Simulation summary

reaction Rh(MeCp)(chd)* → Rh(cyclo[C(CH2)CHCHCHCH])(chd)* + H* on Rh(211) precovered with 7.9 NH per nm², 1.78 nm² cell, chd: 1,3-cyclohexadiene by r2SCAN+rVV10//rev-vdW-DF2 (remark: the same calculation in rev-vdW-DF2 missed its lab check on clean surfaces' barriers; the slab's lower magnetic state isn't used; it binds differently on the clean surface) → energy of the transition state less that on the clean surface, both relative to the gas 3.48 eV
surface step RuCl2(CO)3* + Si* → RuCl(CO)3* + SiCl* on an Ru(0001) slab carrying 12.6 preadsorbed Si atoms per nm², cell cross-section 1.59 nm^2 by RPBE//rev-vdW-DF2 (remark: the layer has a lower arrangement that the search missed; the barrier may be far too high, as the path may not begin at the reactant's lowest pose; the search may have missed a lower arrangement of the layer; the clean surface's cell may differ in width; the clean surface's value is doubtful) → energy of the transition state less that on the clean surface, both relative to the gas 1.73 eV
the reaction Ir(MeCp)(cod)* → Ir(cod)* + (MeCp)* on Ir(111) precovered with 5.6 NH per nm², 1.61 nm² cell, cod: 1,5-cyclooctadiene by rev-vdW-DF2 (remark: this method missed its lab check on clean surfaces' barriers; the layer has a lower arrangement that the search missed; the search may have missed a lower arrangement of the layer; DFT didn't follow the whole path; it binds differently on the clean surface; the clean surface's value is doubtful) → energy of the transition state less that on the clean surface, both relative to the gas 1.25 eV
the reaction MoOCl4* → MoCl4* + O* on Mo(110) precovered with 5.3 CO per nm², 1.12 nm² cell by rev-vdW-DF2 (remark: this method missed its lab check on clean surfaces' barriers; the saddle has no imaginary mode on a rigid slab; the layer rearranges into a higher form than its reference, and a lower one may exist; further bonds break past the saddle) → energy of the transition state less that on the clean surface, both relative to the gas 0.82 eV